Simulation summary

LDA run on tetragonal ordered FeNi2Mg0.5Hg0.5N in I4/mmm (remark: doubtful: it includes the strain energy of another functional's geometry) finished: ΔE_mix vs. P4/mmm FeNi2HgN and P4/mmm FeNi2MgN = 6.668 meV per atom